First-principles data

When n-type conduction in monoclinic CaBi$_4$O$_9$ in #13 is calculated with r2SCAN + spin-orbit coupling, the highest power factor over relaxation time (300 K) is 5.8 ×10¹⁰ W/(m K² s), the highest power factor over relaxation time (600 K) is 13 ×10¹⁰ W/(m K² s) and the highest power factor over relaxation time (900 K) is 18 ×10¹⁰ W/(m K² s).

We ran HSE06 + spin-orbit coupling on holes in Bi4Ta2O11 in P-1 and found that its highest power factor over relaxation time (300 K) is 7.8 ×10¹⁰ W/(m K² s), its highest power factor over relaxation time (600 K) is 10 ×10¹⁰ W/(m K² s) and its highest power factor over relaxation time (900 K) is 11 ×10¹⁰ W/(m K² s).